DFT results

A vanadium atom occupying a Mo lattice site (next to 2 Mo, 6 Si and 4 Ta) in Mo2 Si4 Ta1 Ti1 in Pmm2 (on 1 of 8 sublattice sites) was studied in r²SCAN, where its density of states within about 0.4 eV of the Fermi energy equals 0.445 states/eV per atom.
Hf substituting for Sc in ScAu in Pm-3m (1 in 16) was studied in HSE03, where its density of states within about 0.4 eV of the Fermi energy equals 0.565 states/eV per atom.
Within GGA-PBEsol, La4 O4 Sb3 in C2 is found to have a density of states within about 0.4 eV of the Fermi energy of 0.184 states/eV per atom.
Co3 In2 O8 in C2/m was studied in DFT-LDA, where its density of states within about 0.4 eV of the Fermi energy equals 0.648 states/eV per atom and its degree of spin polarisation around E$_F$ equals -29.87 %.
The Ni$_{Pt}$ defect in Pt1 Si3 Y2 in P6/mmm (on 1 of 4 sublattice sites) was studied in r2SCAN+rVV10, where its density of states within about 0.4 eV of the Fermi energy equals 0.323 states/eV per atom.
Within HSE, V substituting for Ti in TiCu2 in Fd-3m (1 in 8) is found to have a density of states within about 0.4 eV of the Fermi energy of 0.422 states/eV per atom, a degree of spin polarisation around E$_F$ of -6.92 % and a largest local spin magnetic moment μ$_{spin}$ of 2.991 μ_B.
Sc6TeS4 in C2/m was studied in r2SCAN+SOC, where its density of states within about 0.4 eV of the Fermi energy equals 0.571 states/eV per atom.
Within WC, Sb substituting for Bi (5-fold site) in BaRhPdBi2 in P-1 (1 in 12) is found to have a density of states within about 0.4 eV of the Fermi energy of 0.609 states/eV per atom.
Within DFT-LDA, the Hg$_{In}$ defect (site 1 of 7) in In11 Ti5 in P4mm (on 1 of 22 sublattice sites) is found to have a density of states within about 0.4 eV of the Fermi energy of 0.610 states/eV per atom.
Within HSE, the V$_{Ga}^{0}$ defect in Ag3 Ca1 Ga2 in P6/mmm (36 atoms/cell) is found to have a density of states within about 0.4 eV of the Fermi energy of 0.317 states/eV per atom.
The V$_{O}^{0}$ defect (next to 2 Sc) in Ba3 O9 Sc2 Zr1 in P$\bar{3}$m1 (30 atoms/cell) was studied in OFR2, where its density of states within about 0.4 eV of the Fermi energy equals 0.596 states/eV per atom.
The Ag$_{Bi}^{0}$ defect in Ag1 Bi1 La2 in P4/mmm (32 atoms/cell) was studied in HSE, where its density of states within about 0.4 eV of the Fermi energy equals 0.756 states/eV per atom.
Within r²SCAN, the Vac$_{Mn}^{0}$ defect in Mn1 Se3 V1 in Pm (30 atoms/cell) (remark: doubtful: the cells may be in different spin or electronic states, so their differences needn't come from the stated change) is found to have a density of states within about 0.4 eV of the Fermi energy of 0.513 states/eV per atom, a degree of spin polarisation around E$_F$ of 6.40 % and a net spin magnetization integrated over the cell of 3.574 μ_B.
Within rMS-RPBEl, Ga1 N1 Ti2 in P6$_3$/mmc is found to have a density of states within about 0.4 eV of the Fermi energy of 0.412 states/eV per atom.
Within BLYP, the Ta$_{Y}$ defect (14-fold site) in In2 Ni1 Y6 in P$\bar{6}$2m (on 1 of 18 sublattice sites) is found to have a density of states within about 0.4 eV of the Fermi energy of 1.281 states/eV per atom.
Ag1 Cu1 Ti2 Zr2 in Pm was studied in vdW-DF-C09, where its density of states within about 0.4 eV of the Fermi energy equals 0.861 states/eV per atom.
Ir1 O5 Sr1 Zn1 in C2/c was studied in DFT-LDA, where its density of states within about 0.4 eV of the Fermi energy equals 0.670 states/eV per atom, its degree of spin polarisation around E$_F$ equals -2.77 % and its largest local spin magnetic moment μ$_{spin}$ equals 0.518 μ_B.
Within r²SCAN, a vanadium atom occupying a Zr lattice site in Hf1 O1 Zr1 in P2$_1$/c (on 1 of 8 sublattice sites) is found to have a density of states within about 0.4 eV of the Fermi energy of 0.377 states/eV per atom.
Within rev-vdW-DF2, TiSe2 in P-3c1 is found to have a density of states within about 0.4 eV of the Fermi energy of 0.367 states/eV per atom.
The V$_{N}^{0}$ defect (site 4 of 5) in C1 Cr3 N5 Ti3 in P3m1 (48 atoms/cell) was studied in GGA-PBEsol (remark: not the ground state; doubtful), where its density of states within about 0.4 eV of the Fermi energy equals 0.580 states/eV per atom, its degree of spin polarisation around E$_F$ equals 11.44 %, its net spin magnetization integrated over the cell equals 10.64 μ_B and its largest local spin magnetic moment μ$_{spin}$ equals 2.054 μ_B.
Within r²SCAN, the Hf$_{Ti}$ defect (site 2 of 2) in γ-trititanium pentoxide (on 1 of 12 sublattice sites) is found to have a density of states within about 0.4 eV of the Fermi energy of 0.597 states/eV per atom.
Within GGA-PBEsol, the V$_{Ge}^{0}$ defect in Al3 Cu1 Ge2 Zr3 in P$\bar{6}$2m (27 atoms/cell) is found to have a density of states within about 0.4 eV of the Fermi energy of 0.554 states/eV per atom.
Pt5 S1 Se4 Te5 in P3m1 was studied in HSE, where its density of states within about 0.4 eV of the Fermi energy equals 0.289 states/eV per atom.
A neutral Se vacancy (next to 1 Ta and 2 W) in TaW2S4Se2 in Cm (27-atom cell) was studied in rVV10, where its density of states within about 0.4 eV of the Fermi energy equals 0.432 states/eV per atom.
Nb1 S10 Sn2 Ti2 in C2/m was studied in rVV10, where its density of states within about 0.4 eV of the Fermi energy equals 0.266 states/eV per atom, its G$_{VRH}$ equals 22.55 GPa, its Young's modulus E in the Hill approximation equals 56.59 GPa and its VRH Poisson's ratio equals 0.255.
Co substituting for Rh in CrRh in P4/mmm (1 in 16) was studied in MS-PBEl, where its density of states within about 0.4 eV of the Fermi energy equals 0.918 states/eV per atom.
The Au$_{Nb}$ defect in AlB2-type niobium diboride in P6/mmm (on 1 of 8 sublattice sites) was studied in DFT-LDA, where its density of states within about 0.4 eV of the Fermi energy equals 0.326 states/eV per atom.
Within DFT-LDA, Al1 C2 V3 in P6$_3$/mmc is found to have a density of states within about 0.4 eV of the Fermi energy of 0.520 states/eV per atom.
Al5 Pt11 in P2/m was studied in r²SCAN, where its density of states within about 0.4 eV of the Fermi energy equals 0.340 states/eV per atom.
The F$_{O}$ defect (3-fold site) in Bi1 Mg1 O6 Rh2 in R3 (on 1 of 24 sublattice sites) was studied in r2SCAN+rVV10, where its density of states within about 0.4 eV of the Fermi energy equals 0.267 states/eV per atom.
The O$_{i}^{0}$ defect in Nb2 Ni3 Rh3 in Pmmm (32 atoms/cell) was studied in AM05, where its density of states within about 0.4 eV of the Fermi energy equals 0.654 states/eV per atom.
Within DFT-LDA, the Te$_{Se}$ defect (site 1 of 3) in As3 La8 Se5 in R$\bar{3}$m (on 1 of 10 sublattice sites) is found to have a density of states within about 0.4 eV of the Fermi energy of 0.429 states/eV per atom.